Computed values

Task: estimate the PBEsol ΔSCF on r²SCAN+rVV10 geometries result for a C atom (in C6H16O4V; bonded to 3 H and C; one of 4 alike) of the adsorbed product of the step O-VO(OiPr)2* + H2O → O-V(OH)2(OiPr)2* (earlier: VO(OiPr)3 binds at O-H and loses OiPr as iPrOH) on (101) surface of α-cristobalite SiO2 with a single-silanol density of 4.9 nm⁻² (adsorbate coverage of 0.61 per nm²) (remark: its lab check passed, but had no case like this; the product may have lower forms).
Answer: C 1s BE (vs. E_vac of the adsorbate-free surface, one-point calibration to experiment) 290.10 eV

Task: estimate the HSE06 ΔSCF on r²SCAN+rVV10 geometries result for a C atom (bonded to H and 2 C, and to Ge of the surface; one of 2 alike) of intact adsorbed benzene on clean (100) surface of germanium with p(2×2) ordering of buckled dimers (adsorbate coverage of 0.78 per nm²).
Answer: C 1s BE (vs. E_vac of the adsorbate-free surface, one-point calibration to experiment) 289.01 eV

Task: estimate the PBEsol ΔSCF on r²SCAN+rVV10 geometries result for a C atom (bonded to O and Co, and to O of the surface; one of 2 alike) of intact adsorbed CoCp(CO)2 on clean (001) face of HfO2 in the monoclinic phase (adsorbate coverage of 0.95 per nm²) (remark: its lab check passed, but had no case like this; the surface is metastable, as it has a lower form; a bond of the surface opens; less sure, as electrons probably drifted into a level that the hole pulls down).
Answer: C 1s BE (vs. E_vac of the adsorbate-free surface, one-point calibration to experiment) 292.75 eV

Q: What does PBEsol ΔSCF on r²SCAN+rVV10 geometries give for a C atom (in C2H6N; bonded to 3 H and N; one of 2 alike) of reacted Sn(NMe2)4 (split into C6H18N3Sn (on Ta) and C2H6N (on Ta)) on clean cubic TaN(100) in a distorted geometry (adsorbate coverage of 0.65 per nm²) (remark: its lab check passed, but had no case like this; the thin slab distorts; the surface is metastable, as it has a lower form; the slab is probably too thin, so it may be 0.4 eV off; other products may be lower)?
A: The C 1s core-level binding energy relative to E_F (calibrated against one experimental peak) is 285.83 eV.

Task: estimate the HSE06 ΔSCF on r²SCAN+rVV10 geometries result for a C atom (in C4F5; bonded to 2 C, and to Si of the surface) of reacted hexafluorobutadiene (split into C4F5 (on Si) and F (on Si)) on Si(100)-(2×1) with two F atoms per dimer, one at each end (adsorbate coverage of 0.85 per nm²) (remark: its lab check passed, but had no case like this; other products may be lower).
Answer: C 1s BE (vs. E_vac of the adsorbate-free surface, one-point calibration to experiment) 290.91 eV

Task: estimate the PBEsol ΔSCF on r²SCAN+rVV10 geometries result for a C atom (in C2H5O; bonded to 3 H and C) of the adsorbed product of the step OH* + EtOH → OEt* + H2O on OH-terminated β-Ga2O3(010) with 5.8 terminal and 5.8 bridging hydroxyls per nm² (adsorbate coverage of 0.73 per nm²) (remark: its lab check passed, but had no case like this; the product may have lower forms).
Answer: C 1s BE (vs. E_vac of the adsorbate-free surface, one-point calibration to experiment) 289.60 eV